Simulation summary

Task: estimate the HSEsol result for the 4H-germanium(0001) surface (H-capped slab of thickness 13.3 Å).
Answer: calculated smallest direct gap 0.709 eV